First-principles data

When Al₃Se₄ [C2/m] is calculated with SG4, the electronic DOS in a window of about ±0.4 eV centered on the Fermi energy is 0.191 states/eV per atom.
When Cd₃SSeTe (010) [Cc] (11.3 Å thick film) is calculated with DFT-PBEsol, the ionization potential is 5.57 eV.
We ran DFT-PBEsol on a neutral O-site vacancy (site 2 of 4) in WRuIr₂O₈ [Cmm2] (24-atom supercell) and found that its electronic DOS in a window of about ±0.4 eV centered on the Fermi energy is 0.478 states/eV per atom.
When MgCd₂S₂Se (100) [Imm2] (6.2 Å thick film) is calculated with DFT-HSE06, the ionization potential is 6.52 eV.
We ran PET-OMAD-S (machine-learned potential) on AlB₂P₂Sb [P3m1] and found that its cell volume per atom is 16.5 Å^3/atom.
When a S-on-Se substitution in Sc₄As₃Se [Cmmm] (substituted fraction x = 1/4) is calculated with r2SCAN+D3(BJ)-ATM, the substitutional energy is -0.53 eV.
We ran HSE12+SOC on a (100) surface slab of BaCuGe₃ (ca. 9 Å thick, in the ordered crystal's own setting, outermost Cu sites occupied by Pt) (remark: doubtful: this k-mesh is coarse for a metal) and found that its WF is 3.91 eV.
When a Li-on-Zn substitution (site 3 of 3) in MgZn₃S₃Te [Pm] (x_Li = 16.7%) is calculated with DFT-HSE06, the calculated occupied-unoccupied gap is 0.000 eV.
When ScTl₅S₄ [C2/m] is calculated with r2SCAN+rVV10, the average electron effective mass is 0.36 m₀.
When tantalum disulfide (TaS₂) [R3̄m] is calculated with r2SCAN+D3(BJ), the a is 3.362 angstrom and the lattice parameter c is 35.93 angstrom. Experimentally, TaS2 (R-3m) has a = 3.335, c = 35.85 Å (6R).
When SrMgGa₄ (112̄0) [P6̄m2] (6.6 Å thick film) is calculated with vdW-DF3-opt2 (remark: doubtful: it includes the strain energy of another functional's geometry), the surface energy γ is 0.77 J m-2.
When CrPt₂Al [P4/mmm] is calculated with DFT-HSE06, the K_0 is 192 GPa.